WCo2Ni (space group P4/mmm), +1.2% uniaxial strain along [001] by BEEF-vdW => average band velocity magnitude at E$_F$ 2.250 10⁵ m/s, strain energy 1.207 meV per atom, uniaxial stress σ (positive in tension) 2.805 GPa
LaBi (space group P4/mmm), at 4.5 GPa by SCAN (remark: doubtful) => average band velocity magnitude at E$_F$ 3.967 10⁵ m/s
L12 AuCu$_3$ (space group Pm$\bar{3}$m, No. 221) by rev-vdW-DF2 (remark: doubtful) => average band velocity magnitude at E$_F$ 8.436 10⁵ m/s
rhombohedral BaSrRhPb (space group R3m, No. 160) by LAK (remark: doubtful) => average band velocity magnitude at E$_F$ 3.196 10⁵ m/s
tetra-auricupride (AuCu), +1.6% uniaxial strain along [110], other dimensions held by PBEsol (remark: doubtful) => average band velocity magnitude at E$_F$ 9.237 10⁵ m/s
tetragonal NbPt$_3$ (space group I4/mmm, No. 139), -1.2% biaxial strain in the (001) plane by LDA => average band velocity magnitude at E$_F$ 4.757 10⁵ m/s
hcp Cd, at 3 GPa by PBEsol (remark: doubtful) => average band velocity magnitude at E$_F$ 12.35 10⁵ m/s
Ti (space group P6/mmm), -0.5% uniaxial strain along [0001] by optB88-vdW => average band velocity magnitude at E$_F$ 2.164 10⁵ m/s
tetragonal Ni$_2$AuZn (space group I4/mmm, No. 139), -2.25% biaxial strain in the (001) plane, other dimensions held by r²SCAN-L => average band velocity magnitude at E$_F$ 3.176 10⁵ m/s, strain energy 15.02 meV per atom, mean in-plane stress σ$_∥$ (positive = tensile) -8.400 GPa
cubic IrPd$_3$ (space group Pm$\bar{3}$m, No. 221) by WC (remark: doubtful) => average band velocity magnitude at E$_F$ 3.181 10⁵ m/s
orthorhombic CuZn (space group Pmmn, No. 59) by r²SCAN (remark: doubtful) => average band velocity magnitude at E$_F$ 11.79 10⁵ m/s
InBi (space group P-6m2), +1% uniaxial strain along [0001] by PBEsol => average band velocity magnitude at E$_F$ 9.699 10⁵ m/s, strain energy 0.481 meV per atom, uniaxial stress σ (positive in tension) 0.663 GPa
tetragonal WMoNi$_2$ (space group P4/mmm, No. 123) by HSE06 (remark: doubtful) => average band velocity magnitude at E$_F$ 5.885 10⁵ m/s
trigonal PdNi$_2$ (space group P$\bar{3}$m1, No. 164), +1.5% biaxial strain in the (0001) plane by PBEsol => average band velocity magnitude at E$_F$ 2.507 10⁵ m/s, spin polarization near E$_F$ -77.78 %, largest atomic spin magnetic moment 0.743 μ_B, magnetocrystalline anisotropy energy (positive for an easy axis) 0.125 meV per atom, MCA energy density (+ easy axis, − easy plane) 1.642 MJ/m³, orbital magnetic moment of the most magnetic element 0.069 μ_B
rhombohedral AgInSeTe (space group R3m, No. 160), -2.4% biaxial strain in the (0001) plane by TM (remark: doubtful) => average band velocity magnitude at E$_F$ 3.252 10⁵ m/s
cubic Cu$_3$Mg (space group Pm$\bar{3}$m, No. 221), on the lattice of Cu3Ag by LDA (remark: doubtful) => average band velocity magnitude at E$_F$ 10.57 10⁵ m/s
CoNi3 (space group P-6m2), +0.5% biaxial strain in the (0001) plane by PBEsol => average band velocity magnitude at E$_F$ 2.413 10⁵ m/s, spin polarization near E$_F$ -77.23 %, largest atomic spin magnetic moment 1.675 μ_B, strain energy 0.767 meV per atom, mean in-plane stress σ$_∥$ (positive = tensile) 2.263 GPa; vs expt.: unstrained CoNi3 (Fm-3m): ordered moment = 1.9 μB (for Co, neutron diffraction)
AuCu3-type YPt$_3$ by LDA (VWN) (remark: doubtful) => average band velocity magnitude at E$_F$ 3.981 10⁵ m/s
tetragonal HfTiRuFe (space group P4mm, No. 99) by LAK (remark: doubtful) => average band velocity magnitude at E$_F$ 4.493 10⁵ m/s
cubic Ti$_3$Sn (space group Pm$\bar{3}$m, No. 221), -2.4% biaxial strain in the (110) plane by WC (remark: doubtful) => average band velocity magnitude at E$_F$ 1.888 10⁵ m/s
MgLi3 (space group Pm-3m) by MVS (remark: doubtful) => average band velocity magnitude at E$_F$ 8.526 10⁵ m/s
B2 CoGa by r²SCAN => average band velocity magnitude at E$_F$ 2.642 10⁵ m/s
cubic PuIn$_3$ (space group Pm$\bar{3}$m, No. 221) by LDA (VWN) (remark: not the ground state) => average band velocity magnitude at E$_F$ 1.485 10⁵ m/s
trigonal AgInSe$_2$ (space group P3m1, No. 156) by LDA => average band velocity magnitude at E$_F$ 2.851 10⁵ m/s
cubic MgPd$_2$Ag (space group Fm$\bar{3}$m, No. 225) by optB88-vdW (remark: doubtful) => average band velocity magnitude at E$_F$ 9.138 10⁵ m/s
cubic RuNi$_3$ (space group Pm$\bar{3}$m, No. 221) by PBEsol (remark: doubtful) => average band velocity magnitude at E$_F$ 2.421 10⁵ m/s
Nb2C (space group P-3m1) by r²SCAN (remark: doubtful) => average band velocity magnitude at E$_F$ 3.243 10⁵ m/s
tetragonal InPb$_2$ (space group I4/mmm, No. 139) by LDA (VWN) (remark: doubtful) => average band velocity magnitude at E$_F$ 11.34 10⁵ m/s
hexagonal Mo$_2$GaC (space group P$\bar{6}$m2, No. 187) by LAK => average band velocity magnitude at E$_F$ 3.764 10⁵ m/s
tetragonal Hf$_2$FeAl (space group P4/mmm, No. 123) by PBEsol (remark: doubtful) => average band velocity magnitude at E$_F$ 2.899 10⁵ m/s
rhombohedral In$_2$NAs (space group R3m, No. 160), on the lattice of In2NSb by r²SCAN (remark: doubtful) => average band velocity magnitude at E$_F$ 3.370 10⁵ m/s
orthorhombic Cu$_3$Ag (space group Pmm2, No. 25) by r²SCAN (remark: doubtful) => average band velocity magnitude at E$_F$ 9.840 10⁵ m/s